r²SCAN+rVV10 gives Y3AuSe2 [Immm] a wavelength of the reflectance dip of 410 nm and a dip reflectivity R<sub>dip</sub> of 24 %. r²SCAN gives olivine-type Mn2SiS4 [Pnma] a Bader partial charge averaged over Mn sites of 1.30 e, a Bader partial charge averaged over Si sites of 2.69 e and a Bader partial charge averaged over S sites of -1.32 e. r²SCAN predicts that tetragonal Mg<sub>2</sub>MnIr<sub>5</sub>B<sub>2</sub> [P4/mbm] has a modulus of the Mn atomic spin moment with SO coupling of 3.41 μB. r²SCAN gives tetragonal V<sub>3</sub>CrMn<sub>4</sub> [P4/mmm] a Bader partial charge averaged over V sites of 0.56 e, a Bader partial charge averaged over Cr sites of 0.19 e and a Bader partial charge averaged over Mn sites of -0.47 e. r²SCAN predicts that tetragonal CaNiSb [I4<sub>1</sub>md] has a minimum nickel–antimony bond distance d<sub>min</sub> of 2.47 Å and a minimum calcium–nickel bond distance d<sub>min</sub> of 3.26 Å. r²SCAN predicts that Ti4WIr [P-3m1] has a real part ε<sub>1</sub> of the complex permittivity for 633 nm light of -0.13 and an optical dielectric constant (imaginary part, 633 nm) of 30. r²SCAN gives tetragonal YCu<sub>2</sub>Ge<sub>2</sub> [I4/mmm] an EFG V<sub>zz</sub> (Ge) of 5.63 ×10²¹ V/m², a quadrupole asymmetry parameter for germanium of 0.00, an abs(C<sub>Q</sub>) for Ge of 26.7 MHz and a maximum germanium nuclear quadrupole resonance (NQR) frequency of 4.45 MHz. r²SCAN predicts that tetragonal Pd<sub>6</sub>GaGe [I-42m] has a number of 4d electrons per palladium atom in filled states of 9.3, a mean energy of the filled palladium 4d states measured from the Fermi level of -2.79 eV, a number of 4s electrons per gallium atom in filled states of 1.2, a mean energy of the filled gallium 4s states measured from the Fermi level of -6.82 eV, a number of 4p electrons per gallium atom in filled states of 2.0 and a mean energy of the filled gallium 4p states measured from the Fermi level of -3.80 eV. r²SCAN predicts that monoclinic Pt<sub>7</sub>Ag<sub>4</sub> [C2/m] has a real part ε<sub>1</sub> of the complex permittivity for 633 nm light of -18 and an optical dielectric constant (imaginary part, 633 nm) of 19. r²SCAN predicts that monoclinic CrAs<sub>4</sub> [C2/c] has a stiffness matrix element C<sub>44</sub> of 28.3 GPa, a stiffness matrix element C<sub>55</sub> of 44.7 GPa, a stiffness matrix element C<sub>66</sub> of 72.2 GPa, a stiffness matrix element C<sub>15</sub> of 3.2 GPa, a stiffness matrix element C<sub>25</sub> of -4.7 GPa and a stiffness matrix element C<sub>35</sub> of 16.2 GPa. r²SCAN predicts that cubic DyTl [Pm-3m] has an average Bader volume of Dy of 19.8 Å^3 and an average Bader volume of Tl of 33.5 Å^3. r²SCAN gives Pt2ZrIn [P63/mmc] an imaginary part of the dielectric constant due to interband transitions at 0.5 eV of 18, an imaginary part of the dielectric constant due to interband transitions at 0.75 eV of 9.6, an imaginary part of the dielectric constant due to interband transitions at 1 eV of 16, an imaginary part of the dielectric constant due to interband transitions at 1.25 eV of 22, an imaginary part of the dielectric constant due to interband transitions at 1.5 eV of 12 and an imaginary part of the dielectric constant due to interband transitions at 2 eV of 8.8. HSE gives monoclinic Li<sub>2</sub>DyTmSe<sub>4</sub> [P2/m] (remark: 4f levels left out) a theoretical direct gap E<sub>g</sub>^dir of 2.41 eV. r²SCAN predicts that monoclinic RbSbO<sub>2</sub> [C2/c] has a ΔE(VB1–VB2) of 0.96 eV. r²SCAN predicts that monoclinic TiO(SeO<sub>4</sub>) [C2/c] has a ΔE(VB1–VB2) of 0.00 eV. r²SCAN predicts that monoclinic BiIrO<sub>4</sub> [P2<sub>1</sub>/c] has a DOS at E<sub>F</sub> of 0.44 per eV per atom. r²SCAN+rVV10 predicts that NaBi [P4/mmm] has a bulk elastic modulus of 34 GPa. r²SCAN predicts that orthorhombic Cr<sub>5</sub>Rh<sub>6</sub>Pt [Immm] (remark: metallic, and in good metals electrons carry most of the heat) has a B/G ratio of 1.71, a longitudinal elastic wave velocity (v<sub>l</sub>) of 5.75 km/s, a shear sound velocity of 3.30 km/s, a mean sound velocity v<sub>m</sub> of 3.66 km/s, a θ<sub>Debye</sub> of 456 K and a minimum phonon thermal conductivity of 1.2 W/m·K. r²SCAN predicts that Pd4PtAg3 [C2/m] has a ρλ figure of merit along the worst transport axis of 10.7 ×10⁻¹⁶ Ω m². r²SCAN predicts that monoclinic NaNdSiS<sub>4</sub> [P2<sub>1</sub>/m] has a ΔH<sub>f</sub> of -1.6 eV per atom. r²SCAN predicts that orthorhombic CaLa<sub>2</sub>Zn<sub>4</sub>Si<sub>4</sub> [Immm] (remark: metallic, and in good metals electrons carry most of the heat) has a B/G ratio of 1.46, a longitudinal elastic wave velocity (v<sub>l</sub>) of 5.46 km/s, a shear sound velocity of 3.26 km/s, a mean sound velocity v<sub>m</sub> of 3.61 km/s, a θ<sub>Debye</sub> of 395 K and a minimum phonon thermal conductivity of 0.90 W/m·K. r²SCAN+rVV10 shifted to the HSE06 gap predicts that CsSeH [P21/m] has a n<sub>c</sub>(589 nm) of 1.89, a n (E ∥ b, λ = 589 nm) of 1.89 and a RI at 589 nm (along a) of 2.00. r²SCAN+U gives Na4Ni5(PO4)2(P2O7)2 [P21/c] an effective density of states for holes at room temperature of 1.8e+20 cm⁻³, a separation of the two highest valence bands in the VBM spin channel of 0.00 eV and a depth of the opposite-spin valence-band top below the VBM of 0.19 eV. HSE predicts that Rb6NbI12 [R-3] has a largest unsigned sphere-projected magnetic moment among iodine sites of 0.14 μB.